First-principles data

## Ni2GeO4 in Fd-3m, cubic
TASK results
maximum atom-resolved spin moment: 1.675 μB
experiment: ordered moment 2.2 μB (cubic, for Ni, 4.2 K)